Task: estimate the optB88-vdW result for PCl₃ on unpassivated C54-TiSi₂(001) (molecular adsorption, coverage 0.64 nm⁻²) (remark: the thin slab distorts; the surface is metastable, as it has a lower form; at best metastable, as a reacted form is lower in r2SCAN+rVV10).
Answer: shortest P_ads–Ti_surf bond distance 2.45 Å

Task: estimate the vdW-DF2 result for adsorbed PH₃ on bare Ti(0001) (coverage 0.84 per nm², reacted: split into P (on Ti) and 3 × H (on Ti), 3 P-H bonds opened).
Answer: shortest P_ads–Ti_surf bond distance 2.41 Å